r2SCAN+rVV10 gives a slab model of the orthorhombic Pca21 Hf0.5Zr0.5O2 (101) surface (free-standing, 8 cation layers) (polar axis c, Hf and Zr in alternate planes, with 2 H2O taken up on each face and 1 × (H⁺ taken off on the positive face and H⁺ added on the negative face) per 37 Å² cell) (remark: not checked against measurements) a cation interlayer distance d_1,2, counted from the positive polar face of 1.716 Å, a cation interlayer distance d_2,3, counted from the positive polar face of 1.878 Å, a cation interlayer distance d_3,4, counted from the positive polar face of 1.788 Å, a cation interlayer distance d_4,5, counted from the positive polar face of 1.830 Å, a cation interlayer distance d_5,6, counted from the positive polar face of 1.807 Å and a cation interlayer distance d_6,7, counted from the positive polar face of 1.829 Å.

r2SCAN+rVV10//rev-vdW-DF2 predicts that the elementary step CH3NH* → CH3N* + H* over the silicon-terminated (021) facet of C49-phase TiSi2 (axis convention a < c < b) (remark: the same calculation in rev-vdW-DF2 missed its lab check) has an energy barrier for the surface reaction from the adsorbed initial state of 1.24 eV.

DD-RSH-CAM gives Hf on C's site in 3C-SiC (F-43m) (remark: a charge may not be stable) a ZPL energy for hole capture by the +1 charge state of 1.67 eV, a reorganisation energy λ for hole capture by a centre of charge +1 of 0.42 eV, an average phonon energy ⟨ħω⟩ for hole trapping at a defect of charge +1 of 49 meV, a lower bound on the Huang–Rhys factor S for hole capture in charge state +1 of 8.6, a classical hole capture barrier (q = +1) of 0.92 eV and a PL peak position for radiative hole capture by the +1 charge state of 1.24 eV.

GGA-PBEsol gives wurtzite GaN with Zn on 4.17% of the cation sites and Ti on 4.17% of the cation sites (stress-free, one quasi-random Ga44Zn2Ti2N48 cell, single domain) (remark: the same calculation in r2SCAN+rVV10 missed its lab check) a piezoelectric strain coefficient d33 of 3.0 pm/V, a piezoelectric strain coefficient d31 of -1.5 pm/V, a piezoelectric strain coefficient d15 of -3.1 pm/V and an effective piezoelectric coefficient d33,f of a clamped film along c of 2.14 pm/V.

CCSD(T)//PBE0-D3(BJ) gives the gas-phase reaction MoOF4 + NH3 → MoOF3(NH2) + HF (remark: not checked against measurements; the barrier from the reactants' complex may be much higher) an enthalpy of activation, ΔH‡, at T = 298 K for a single step, with separated reactants as the zero of enthalpy of 69.4 kJ mol⁻¹.

HSE06 gives wurtzite BeO doped with 50% Zn on the cation sites (stress-free, one quasi-random Be24Zn24O48 cell, single domain) (remark: not checked against measurements) an elastic constant C11 of 275 GPa, an elastic constant C12 of 124 GPa, an elastic constant C13 of 110 GPa, an elastic constant C33 of 291 GPa and an elastic constant C44 of 72 GPa.

PBEsol on rescaled r2SCAN geometries predicts that a self-supporting film (orientation (110), thickness 0.57 nm) of intermetallic CuAl2 (I4/mcm, tetragonal) (5 atomic layers, both faces Al-terminated and cut 1.35 Å above the next Al layer, with 4.9 N atoms/nm² adsorbed in an ordered layer on the top face, 300 K, current along [001]) (remark: not checked against measurements) has a ballistic conductance per unit width at E − E_F = -0.2 eV of 2.37 G₀/nm, a ballistic conductance per unit width at E − E_F = -0.1 eV of 3.14 G₀/nm, a ballistic conductance per unit width at E − E_F = +0.1 eV of 4.13 G₀/nm and a ballistic conductance per unit width at E − E_F = +0.2 eV of 3.69 G₀/nm.

rev-vdW-DF2//r2SCAN+rVV10 gives bis(2,4-dimethylpentadienyl)ruthenium adsorbed on a full inhibitor layer of bis(dimethylamino)dimethylsilane (bound by SiMe2(NMe2)2 → SiC6H17N2* + ½ H2; 1.9 per nm²), less one molecule per cell, on clean ruthenium (0001) surface (1.57 nm² cell) (remark: not checked against measurements) an E_ads of the molecule (negative = bound) of -0.27 eV.

binary-encounter-Bethe (BEB) theory on Hartree-Fock orbitals with an ωB97M-V threshold gives gaseous C2H2 (name: acetylene) (remark: not checked against measurements) an electron-impact ionization rate constant (Maxwellian EEDF, T_e = 2 eV) of 1e-16 m³/s, an electron-impact ionization rate constant (Maxwellian EEDF, T_e = 3 eV) of 9.2e-16 m³/s, an electron-impact ionization rate constant (Maxwellian EEDF, T_e = 5 eV) of 6.1e-15 m³/s and an electron-impact ionization rate constant (Maxwellian EEDF, T_e = 10 eV) of 3.1e-14 m³/s.

HISS predicts that an N dangling bond (backed by two Si and one Ga) near the interface of Si3N4 on the polar faces of GaN (1.1 Å into the amorphous Si3N4 from interface 1, the Ga face, (0001), of GaN against Si3N4, total charge +1, reaction: N-H + H on an anion → bare N + H2) (remark: one path at one site in one model; not checked against measurements) has an E_initial w.r.t. isolated dangling bond (q = 0) + H2(g) + hole at the GaN VB edge of -4.03 eV.

harmonic transition-state theory on rev-vdW-DF2 predicts that the reaction AlH(N(CH3)2)* → AlH* + N(CH3)2* on W(110) (remark: this method missed its lab check on barriers) has a log10 k_f(200 °C) in s⁻¹ of 6.9, a log10 k_f(300 °C) in s⁻¹ of 8.1, a log10 k_f(400 °C) in s⁻¹ of 8.9 and a log10(k_rev/s⁻¹) at 300 °C, per site at unit coverages of 7.1.

ωB97M-V with measured sublimation enthalpies and rev-vdW-DF2's formation energy of the solid predicts that the net ALD reaction Ni(CH2CHCH2)2(g) + 2 SiH3N(CH3)2(g) → NiSi2(s) + 3 H2(g) + 2 CH3NCH2(g) + 2 CH3CHCH2(g) (remark: this method missed its lab check) has a ΔH_r at 298 K of -0.80 eV.